Calculated properties

| Compound | Symmetry | Theory | net spin moment [μ_B/atom] |
|---|---|---|---|
| monoclinic Pb(IO3)2 (lead diiodate) | C2/c | DFT (PBE) | 0.00 |
| VTcF6 | R-3 | r2SCAN+U | 0.00 |
| SrMgSn | F-43m | r2SCAN meta-GGA | 0.00 |
| YCoB4 | Cmcm | r2SCAN meta-GGA | 0.00 |
| monoclinic CuF6Na2Ni | P2_1/c | r2SCAN+U | 0.00 |
| monoclinic HgF4 (mercury(IV) fluoride) | P2_1/c | optB86b-vdW | 0.00 |
| rhombohedral Cl2Ge2H3 | R3 | r2SCAN+D4 | 0.00 |
| AlV2BO8 | I-4 | r2SCAN meta-GGA | 0.00 |